Y3GaO6 [R3] was studied in DFT (PBE) (remark: without LO-TO splitting), where its highest Γ-point phonon frequency equals 589 1/cm.
KVTe₂ [#160] was studied in SevenNet-0 (machine-learned potential) (remark: without LO-TO splitting), where its highest Γ-point phonon frequency equals 184 1/cm.
Y2Sc2BN5 [R3m] was studied in PET-OMat-S (machine-learned potential) (remark: without LO-TO splitting), where its highest Γ-point phonon frequency equals 651 1/cm.
A two-dimensional structure of ordered MoS₀.₅Se₁.₅ was studied in Stillinger-Weber (force field) (remark: without LO-TO splitting), where its highest Γ-point phonon frequency equals 468 1/cm.
LaHg₂ [#191] ((0001) biaxial strain, ε_∥ = -3%, ε_⊥ = 0) was studied in r2SCAN meta-GGA (remark: without LO-TO splitting), where its highest Γ-point phonon frequency equals 141 1/cm.
Within MACE-MPA-0 (machine-learned potential), Cd₂AsCl [#156] (+2% strain along the [0001] axis, no transverse cell relaxation) (remark: doubtful: it relaxed to a cell whose proportions differ from the given one's by over 8%; without LO-TO splitting) is found to have a highest Γ-point phonon frequency of 204 1/cm.
Sn2ZnCd3SSe5 [P3m1] was studied in PET-OMAD-S (machine-learned potential) (remark: without LO-TO splitting), where its highest Γ-point phonon frequency equals 263 1/cm.
Within DFT (PBE), LaLuO₃ [#11] (remark: without LO-TO splitting) is found to have a highest Γ-point phonon frequency of 540 1/cm.
Within MACE-MPA-0 (machine-learned potential), ordered W₀.₅Mo₀.₅N [#156] (ε_[0001] = +2.25%, uniaxial) (remark: without LO-TO splitting) is found to have a highest Γ-point phonon frequency of 512 1/cm.
Within r2SCAN meta-GGA, InAl5P6 [Pmm2] (remark: without LO-TO splitting) is found to have a highest Γ-point phonon frequency of 460 1/cm.
Within PET-MAD-S 1.6 (machine-learned potential), TiNbAlC [#187] (remark: without LO-TO splitting) is found to have a highest Γ-point phonon frequency of 651 1/cm.
Y₂In₃N₅ [#166] was studied in PET-OMat-S+D3(BJ) (machine-learned potential) (remark: without LO-TO splitting), where its highest Γ-point phonon frequency equals 565 1/cm.
NiZnSn₂ [#164] was studied in DFT (PBE) (remark: without LO-TO splitting), where its highest Γ-point phonon frequency equals 214 1/cm.
PtCo₃SiS₂ [#166] was studied in MACE-MPA-0 (machine-learned potential) (remark: without LO-TO splitting), where its highest Γ-point phonon frequency equals 337 1/cm.
TiMoCN [#156] was studied in PET-MAD-S 1.6 (machine-learned potential) (remark: without LO-TO splitting), where its highest Γ-point phonon frequency equals 686 1/cm.
Within DFT (PBEsol), ZrSiC2 [R3m] (remark: without LO-TO splitting) is found to have a highest Γ-point phonon frequency of 764 1/cm.